ZnO(0001) (wurtzite, hydroxylated, 5.6 bridging OH/nm²), C atom (in C7H19N2Sn; bonded to 3 H and N; one of 4 alike) of the adsorbed product of the step O-H* + Sn(iPr)(NMe2)3 → O-Sn(iPr)(NMe2)2* + HNMe2, adsorbed at a surface density of 0.92 × 10¹⁴ per cm²
functional: r2SCAN on r2SCAN+rVV10 geometries
remark: the slab has an unscreened polarization field; the product may have lower forms
initial-state Bader charge of C (no core hole): 0.31 e
final-state Bader charge of C, including the core-hole charge: -0.80 e
number of electrons gained by the adsorbate on core-hole formation from Bader analysis, which overestimates the charge transfer: 0.16
spread of the C 1s initial-state shifts across like atoms (highest minus lowest): 0.46 eV

monoclinic HfO2(001) sandwiched between Ti3AlC(001) electrodes, C atom (bonded to 6 Ti at 2.02 to 2.15 Å; 3.0 Å from the defect's centre; 2.1 Å into the electrode from the electrode's other outer plane) at interstitial F (4.1 Å into the electrode from the electrode's outer plane) in a stack
functional: DFT (r2SCAN)
remark: one small model of the interface; the stack's own moments are left out
ground-state atoms-in-molecules (AIM) charge on C: -2.32 e